TASK on r²SCAN+rVV10 geometries run on As-doped 2H-WSe₂ (P63/mmc) with 1.56% of Se sites substituted (5.0×10²⁰ cm⁻³), layered bulk, neutral dopants in a periodic supercell, undoped r2SCAN+rVV10 lattice parameters, without SOC (remark: the same calculation in HSE06 missed its lab check) finished: theoretical change in Eg on adding as many holes to the undoped host in jellium = 0.003 eV
TASK on r²SCAN geometries run on heavily gallium-doped 3C-SiC (F-43m, doping concentration 1.5×10²¹ cm⁻³, 3.12% Si-site substitution), periodic neutral impurities, r2SCAN lattice of the undoped host, spin-orbit coupling neglected (remark: the same calculation in HSE06 missed its lab check) finished: theoretical change in Eg on adding as many holes to the undoped host in jellium = 0.041 eV, hole effective mass from the plasma frequency (undoped host in jellium, same p) = 0.678 m₀, unscreened plasma energy of the undoped host at the same hole concentration with a jellium background = 1.75 eV
DFT (r2SCAN) run on Ge:In (Fd-3m, [In] = 2.0×10²⁰ cm⁻³, 0.463% of Ge sites), regularly spaced neutral dopants, constrained to the pristine r2SCAN cell, no SO coupling, CBM assigned to the L point (remark: the same calculation in HSE06 missed its lab check; the band edge that is followed isn't the host's outermost in this method) finished: theoretical change in Eg on adding as many holes to the undoped host in jellium = 0.002 eV
DFT (r2SCAN) run on heavily doped InP (F-43m) with 3.12% substitution of P by S ([S] = 6.1×10²⁰ cm⁻³), without spin-orbit coupling, r2SCAN+rVV10 cell size and shape kept as before doping, periodically spaced neutral dopants (remark: the same calculation in HSE06 missed its lab check) finished: theoretical Δ(EC − EV) of the pristine host with the same density n of jellium-compensated electrons = -0.010 eV